the aqueous reaction Si(CH3)4 + H2O → CH4 + Si(OH)(CH3)3, undissociated molecules at 1 mol/L in pure water, no explicit solvent / PBE0-D3(BJ)/SMD//B3LYP-D4 (remark: checked against only a few measurements) / Gibbs free energy of reaction at 25 °C -93.5 kJ mol⁻¹
the aqueous reaction CH3COOH + Sn(OH)3(OSn(OH)3) → Sn(OH)3(OC(O)(CH3)) + Sn(OH)4, undissociated molecules at 1 mol/L in pure water, no explicit solvent / ωB97M-V/SMD//B3LYP-D4 (remark: checked against only a few measurements) / Gibbs free energy of reaction at 25 °C 12.2 kJ mol⁻¹ / ΔE_rxn (electronic) 27.0 kJ mol⁻¹
reaction H₂O + GeH₂(OH)(GeH₃) → H₂ + GeH(OH)₂(GeH₃) in aqueous solution, 1 mol dm⁻³ in pure water, undissociated forms, no explicit solvent / DLPNO-CCSD(T)/CBS//B3LYP-D4 plus ωB97M-V/SMD solvation (remark: checked against only a few measurements) / Gibbs free energy of reaction at 25 °C -18.1 kJ mol⁻¹
reaction Br₂ + In(OH)₂(NH₂)(H₂O) → NH₂Br + InBr(OH)₂(H₂O) in aqueous solution, 1 mol dm⁻³ in pure water, undissociated forms, no explicit solvent / DLPNO-CCSD(T)/CBS//B3LYP-D4 plus ωB97M-V/SMD solvation (remark: checked against only a few measurements) / Gibbs free energy of reaction at 25 °C -18.3 kJ mol⁻¹